{"formula": "bare RuAl(110) surface", "case": "ordered monolayer of the thiol C18H38S (R-SH → RS* + ½ H2, R = octadecyl), grafting density 5.32 molecules/nm², 2 per simulation cell", "xc": "rev-vdW-DF2", "remark": "this kind of calculation missed its lab check; r2SCAN+rVV10's magnetism here may be an artefact; such changes were mostly too negative", "work function shift relative to the uncoated surface [eV]": -1.47}
{"formula": "bare m-ZrO2(-111) surface", "case": "ordered monolayer of the carboxylic acid C8H8O2 (R-COOH → RCOO* + H*, R = benzyl, H* on a surface anion), grafting density 4.51 molecules/nm², 2 per simulation cell", "xc": "optB88-vdW on rev-vdW-DF2 geometries", "remark": "this kind of calculation missed its lab check; such changes were mostly too negative", "work function shift ΔΦ on coating (vacuum-level step, excluding band bending) [eV]": -0.76}
{"formula": "bare MgO(100) surface", "case": "ordered monolayer of C6H6O (R-OH → RO* + H*, R = phenyl, H* on a surface anion), grafting density 3.25 molecules/nm², 2 per simulation cell", "xc": "r2SCAN+rVV10 on rev-vdW-DF2 geometries", "remark": "this kind of calculation missed its lab check; such changes were mostly too negative; protons moved, so the layer isn't quite the equation's product", "work function shift ΔΦ on coating (vacuum-level step, excluding band bending) [eV]": 0.66}